DFT results

We ran vdW-DF-cx on a (100)-oriented surface of tetragonal KLaTi₂O₆ (I-42m) (thickness t = 10.9 Å) (remark: doubtful: it includes the strain energy of another functional's geometry) and found that its surface energy σ is 1.17 J m⁻².